Simulation summary

We ran r2SCAN meta-GGA on the complex formed by a beryllium dopant on a gallium site and an arsenic dopant on a nitrogen site (Be_Ga–As_N) in wurtzite GaN in No. 186 (q = -1) and found that its Ga Bader charge (mean of 2 atoms, 3.8 Å from defect centre) is 1.60 e.
We ran r2SCAN meta-GGA on the complex formed by a beryllium dopant on a gallium site and antisite arsenic on the gallium sublattice (Be_Ga–As_Ga) in zinc-blende GaAs (charge +1, atom: Ga with 4 As at 2.44 to 2.51 Å, 4.1 Å from the defect) and found that its ground-state q_Bader(Ga) is 0.66 e and its change in Ga Bader charge relative to the perfect crystal is -0.01 e.